Computed values

Q: What does r2SCAN meta-GGA give for the copper lead arsenide CuPb2As3 [#9] ((010) plane strained biaxially by +1.5%) (remark: without LO-TO splitting)?
A: The top zone-centre optical mode is 224 1/cm.

Task: estimate the SevenNet-0 (machine-learned potential) result for the Ta-Ir-Al compound TaIr3Al2 [#123].
Answer: C44 74.72 GPa, VRH Poisson's ratio 0.404, polycrystalline P-wave velocity 4.540 km/s, v_t (polycrystal) 1.821 km/s and θ_D from elastic constants 252.3 K

Task: estimate the vdW-DF3-opt1 result for the Sr-Mg-Ga compound SrMgGa3 [#119] (constrained to the SrMgAl3 lattice).
Answer: near-Fermi-level density of states (DOS, window half-width ≈ 0.2 eV) 0.279 states/eV per atom

Q: What does r2SCAN meta-GGA give for CaS2Se3Sn4 [#8]?
A: The wavenumber of the lowest-lying optical phonon at the Brillouin zone centre (negative if imaginary) is -106.2 1/cm.

Q: What does HSE06 hybrid DFT give for Mn2OsSn [F-43m]?
A: The bulk modulus K is 147 GPa.

Task: estimate the r2SCAN meta-GGA result for MgSc2Cd [P4/mmm].
Answer: calculated band gap 0.00 eV

Q: What does optB88-vdW give for the hafnium platinum sulfide HfPtS4 [#164] (+2% biaxial strain in (0001), no Poisson relaxation) (remark: without LO-TO splitting)?
A: The top zone-centre optical mode is 321 1/cm.

Q: What does PBEsol+SOC give for Ti2PdAg [Fm-3m] (on the lattice of Sc2PdAg)?
A: The total magnetic moment per atom is 0.48 μB per atom.

Q: What does PET-OMAD-S (machine-learned potential) give for beryllium peroxide (BeO2) [#205]?
A: The volume per atom is 6.5 Å^3/atom.

Task: estimate the DFT (PBEsol) result for MgZn4HgSe4Te2 [Cm].
Answer: bulk modulus K 54 GPa

Task: estimate the HSE06 hybrid DFT result for Cs6OTe2 [Fm-3m].
Answer: calculated band gap 2.36 eV

Task: estimate the DFT (PBEsol) result for HfTa2O7 [Pa-3].
Answer: bulk modulus K 56 GPa

Task: estimate the r2SCAN meta-GGA result for the Ta-Fe-Ir compound TaFeIr2 [#119] (remark: not the ground state).
Answer: near-Fermi-level density of states (DOS, window half-width ≈ 0.2 eV) 0.591 states/eV per atom, mean magnitude of the group velocity on the Fermi surface 3.306 10⁵ m/s, spin polarisation near the Fermi level -26.01 % and highest spin magnetic moment among all atomic sites 3.028 Bohr magnetons

Q: What does rev-vdW-DF2 give for the W-Ta-Pt compound WTa2Pt [#123] (constrained to the WMo2Pt lattice)?
A: The near-Fermi-level density of states (DOS, window half-width ≈ 0.2 eV) is 1.110 states/eV per atom.

Q: What does r2SCAN meta-GGA give for Br2F2KRb [#63]?
A: The unit-cell parameter a is 5.585 Å, the unit-cell parameter b is 19.51 Å, the unit-cell edge length c is 5.588 Å, the ρ_calc is 3.516 g/cc, the ⟨d_NN⟩ is 2.513 Å and the shortest F–neighbor distance in the first coordination shell is 2.459 Å.

Task: estimate the DFT (PBEsol) result for MgH4O2I2 [C2/m].
Answer: ΔE_f -1.20 eV per atom

Task: estimate the HSE06 hybrid DFT result for CsH2IS [#51] (remark: doubtful: it relaxed to a cell whose proportions differ from the given one's by over 8%).
Answer: ΔE_f -0.80 eV per atom

Q: What does DFT-LDA give for Ca6SiGeO2 [Imm2]?
A: The ΔE_f is -1.77 eV per atom.

In the lab, unstrained BN (phase not stated) shows a refractive index of 2.07 (at 1.22e+06 nm, millimetre-wave).
Task: estimate the G0W0+BSE result for w-BN [P63mc] (-3% uniaxial strain along [11-20]).
Answer: index of refraction n at a wavelength of 589 nm accounting for electron-hole attraction 2.185

Q: What does WC give for the tungsten boride W2B3 [#44]?
A: The near-Fermi-level density of states (DOS, window half-width ≈ 0.2 eV) is 0.266 states/eV per atom.

Task: estimate the PET-OMAD-S (machine-learned potential) result for the Mg-Sc-Pd compound Mg2ScPd3 [#123] (remark: without LO-TO splitting).
Answer: top zone-centre optical mode 299 1/cm

Q: What does HSE06 hybrid DFT give for CGe2Pt3Zr3 [#119]?
A: The ΔE_f is -0.63 eV per atom.

Q: What does LC-ωPBE+SOC give for strontium metasilicate (SrSiO3) [#148]?
A: The calculated band gap is 12.51 eV.

Task: estimate the PET-OMAD-S (machine-learned potential) result for Sn2Ge3 [Imma].
Answer: volume per atom 27.4 Å^3/atom